{"formula": "low-density amorphous InGaZnO4 (5.53 g/cm³)", "case": "Zn atom (bonded to 5 O; 3.47 Å from the defect) at an O vacancy holding two H (charge +2; as one H on metal and a hydroxyl; the missing O was bonded to 2 In and 1 Zn; nearest metals In at 2.1 Å, In at 2.1 Å, Zn at 2.6 Å, Zn at 3.6 Å and Zn at 3.6 Å)", "xc": "r²SCAN", "remark": "not checked against measurements; a learned potential made the glass; without the cell's charged background, about 0.2 eV higher per unit of positive charge; with the core hole its sign may differ", "ΔEB(Zn 1s, initial state) with respect to the pristine-film Zn average [eV]": 0.24, "initial-state Zn 1s core-level shift (CLS) from the same atom's binding energy in the pristine structure [eV]": 0.24}